Computed values

- tetragonal Mn4W (space group I4/m): BEEF-vdW magnetic moment 0.98 μB per atom
- monoclinic ordered In0.5Al1.5O3 (space group C2/m): DFT-PBEsol static dielectric constant 10.5
- triclinic C4H6N4O3S2 (space group P-1), -1.5% biaxial strain in the (100) plane: r2SCAN+D3(BJ) (remark: doubtful) hole mass (harmonic mean over directions) 5.970 m_e
- hexagonal CuNaS (space group P6_3/mmc): hybrid DFT (HSE06) computed smallest direct gap 1.559 eV
- orthorhombic In3Rh (space group Pnma), at 4 GPa: DFT (r2SCAN) density 9.287 g/cm³, mean distance to the nearest neighbour 2.709 Å, shortest distance from Rh to another atom 2.700 Å
- orthorhombic MnV11 (space group Immm): PET-OMat-S (machine-learned potential) bulk modulus 179 GPa
- cubic InSc3 (space group Pm-3m): GW (G₀W₀@PBEsol) computed band gap 0.00 eV
- rhombohedral Al2GeMnO6 (space group R3): GW (G₀W₀@r2SCAN) computed band gap 4.50 eV
- trigonal ordered Hf0.5Zr0.5S0.25Se1.75 (space group P3m1), on the lattice of Hf2Ti2SSe7: hybrid DFT (HSE06) (remark: doubtful) computed band gap 0.41 eV
- monoclinic C5H4N2O2 (space group P2_1/m), -3% uniaxial strain along [010]: DD-RSH-CAM computed smallest direct gap 6.513 eV
- trigonal Ga4NP2Sb (space group P3m1): DFT-PBEsol density of states within about 0.2 eV of the Fermi level 0.151 states/eV per atom
- monoclinic C2H6Hg (space group P2_1/c), at 1.5 GPa: rev-vdW-DF2 electron effective mass 0.84 electron masses
- orthorhombic GdMn5P3 (space group Cmcm): PBE+U formation energy -0.66 eV per atom
- trigonal Se6TaTiZr (space group P3m1), -1.5% biaxial strain in the (0001) plane: PBEsol+DMFT largest lasting moment of a d shell in the paramagnet 0.073 μB, largest instantaneous moment of a d shell 1.470 μB, mass enhancement of the quasiparticles 1.031
- monoclinic O8SSeTe2 (space group Cm), -2.4% uniaxial strain along [100]: hybrid DFT (HSE06) volume 15.3 Å³ per atom
- monoclinic P3W2 (space group C2/m): PET-OMAD-S (machine-learned potential) shear modulus (Hill average) 95.19 GPa, Young's modulus (Hill average) 234.9 GPa, Poisson's ratio (Hill average) 0.234, longitudinal speed of sound in a polycrystal 5.223 km/s, transverse speed of sound in a polycrystal 3.078 km/s, elastic Debye temperature 409.7 K
- YMn2Co2 (space group I4/mmm): DFT (r2SCAN) (remark: doubtful) volume 15.5 Å³ per atom
- tetragonal Ni2Si2Zr (space group I4/mmm), -1% biaxial strain in the (001) plane: rVV10 density of states within about 0.2 eV of the Fermi level 0.613 states/eV per atom
- hexagonal manganese diphosphide (space group P6/mmm): DFT (r2SCAN) (remark: not the ground state) density of states within about 0.4 eV of the Fermi level 0.616 states/eV per atom, largest spin moment on one atom 3.817 μB
- tetragonal GeNbZr (space group P4/nmm): MS2 (remark: doubtful: it includes the strain energy of another functional's geometry) formation energy -0.77 eV per atom
- La2CoPtO6 (space group P21/c), no spin: DFT-PBEsol volume 12.0 Å³ per atom
- trigonal Pt2Se3Te3Ti (space group P3m1): r2SCAN+rVV10 volume 23.8 Å³ per atom
- orthorhombic Fe3Ni7PdPt (space group Fmmm), Fmmm order with 100% unlike pairs: DFT-PBEsol formation energy -0.09 eV per atom
- triclinic Al2S2SeTeZn (space group P1): hybrid DFT (HSE06) computed band gap 3.06 eV